DFT results

Crystal	Symmetry	System	Method	Remark	Surface energy [J/m^2]	experiment
AlCu(001) surface	Pmmn	film thickness 5.2 Å	DFT-r2SCAN	doubtful: it includes the strain energy of another functional's geometry	1.37	-
Cd2ZnTe3(010) surface	Imm2	film thickness 6.7 Å	RPBE	-	0.20	-
ordered In0.8Ga0.2Sb(010) surface	Cm	film thickness 4.6 Å	DFT-PBE	-	0.29	-
D023-ZrGa3	I4/mmm	(100) surface, 4.0 Å film	PET-MAD-S 1.6 (machine-learned potential)	-	1.36	-
K4ZnCSe(11-20) surface	R3m	film thickness 11.1 Å	MACE-MPA-0 (machine-learned potential)	-	0.18	-
alpha-quartz SiO2(0001) surface	P3_221	film thickness 9.2 Å	DFT-PBE	-	2.17	SiO2 (quartz, P3121): mean surface energy = 0.78 J/m² (powder)
AgInSn(010) surface	Cm	film thickness 4.3 Å	DFT-PBE	-	0.44	-
TiTaGe2Si2(100) surface	C2	film thickness 4.3 Å	DFT-r2SCAN	-	1.37	-
InGaO3(0001) surface	R-3	film thickness 4.7 Å	DFT-PBEsol	-	1.28	-
α-quartz GeO2(0001) surface	P3_121	film thickness 9.5 Å	PET-OMAD-S (machine-learned potential)	-	0.65	-
B2AsSb	P3m1	(11-20) surface, 5.3 Å film	LAK	doubtful: it includes the strain energy of another functional's geometry	1.09	-
tetragonal CsO2(100) surface	-	film thickness 11.2 Å	DFT-PBE	-	0.19	-
WMoC	Pna21	(010) surface, 9.1 Å film	DFT-r2SCAN	doubtful: it includes the strain energy of another functional's geometry	3.11	-
SrMg2CO	P3m1	(11-20) surface, 5.6 Å film	DFT-PBEsol	-	1.02	-
W2Ta(10-10) surface	P-3m1	film thickness 15.8 Å	LDA (VWN)	doubtful: it includes the strain energy of another functional's geometry	3.77	-
chalcopyrite CdSnAs2	I-42d	(110) surface, 4.3 Å film	DFT-PBEsol	-	0.47	-
CoSn2(101) surface	I4/mcm	film thickness 4.1 Å	DFT-PBEsol	-	1.00	-
CoCu(11-20) surface	P-6m2	film thickness 6.1 Å	SevenNet-l3i5 (machine-learned potential)	-	1.93	-
ZnSnAsSb(11-20) surface	R3m	film thickness 8.5 Å	PET-MAD-S 1.6 (machine-learned potential)	-	0.57	-
InBi(100) surface	P4/nmm	film thickness 9.8 Å	DFT (LDA)	-	0.58	-
ordered AlP0.5As0.25Sb0.25(010) surface	Cm	film thickness 10.1 Å	LAK	doubtful: it includes the strain energy of another functional's geometry	0.79	-
Sc2Ni2SnTe(11-20) surface	R3m	film thickness 4.3 Å	DFT (LDA)	doubtful: it includes the strain energy of another functional's geometry	1.50	-
ZnTe(110) surface	-	film thickness 6.4 Å	PET-OMAD-S (machine-learned potential)	-	0.34	surface energy = 0.56 J/m² ((110) face, fracture energy, fracture experiments)
RuCuAl4(11-20) surface	R-3m	film thickness 6.1 Å	DFT (LDA)	-	1.61	-
MgZn2O3(010) surface	Imm2	film thickness 4.9 Å	DFT-r2SCAN	-	1.20	-
In	Im-3m	(111) surface, 5.5 Å film	DFT-PBEsol	doubtful: it includes the strain energy of another functional's geometry	0.45	In (I4/mmm): mean surface energy = 0.63 J/m² (generally measured just below the melting point)
AgIn	P3m1	(11-20) surface, 7.8 Å film	DFT (LDA)	doubtful: it includes the strain energy of another functional's geometry	0.66	-
ordered Zr0.5Ti0.5N(010) surface	Pmmn	film thickness 8.8 Å	DFT-PBEsol	-	1.52	-
PbSb2O6-type SrSb2O6	P-31m	(10-11) surface, 7.0 Å film	DFT (LDA)	doubtful: it includes the strain energy of another functional's geometry	1.12	-
wurtzite AlAs(10-10) surface	-	film thickness 17.4 Å	r2SCAN+D4	doubtful: it includes the strain energy of another functional's geometry	0.87	-
Al3SbAs2(11-20) surface	P3m1	film thickness 4.2 Å	WC	doubtful: it includes the strain energy of another functional's geometry	0.60	-
TaP(110) surface	I4_1md	film thickness 8.3 Å	DFT-PBEsol	doubtful: it includes the strain energy of another functional's geometry	2.61	-